Calculated properties

C on O's site with added H near the interface of amorphous Al2O3 on β-Ga2O3(-201), depth 0.8 Å in β-Ga₂O₃ (from interface 1)
functional: r2SCAN meta-GGA
remark: one site in one model; a metastable level in HSE06; the passivant doesn't stay bonded at the defect; the same calculation in HSE06 missed its lab check
(+2/+1) charge transition level above the VBM of β-Ga₂O₃: 0.65 eV
(+1/0) charge transition level above the VBM of β-Ga₂O₃: 2.14 eV

V_O–Cl pair near the amorphous SiO₂/β-Ga₂O₃(2̄01) heterointerface, depth 1.0 Å in β-Ga₂O₃ (from interface 1)
functional: HSE06 hybrid DFT
remark: one site in one model; this method missed its lab check
(+1/0) charge transition level above the VBM of β-Ga₂O₃: 4.14 eV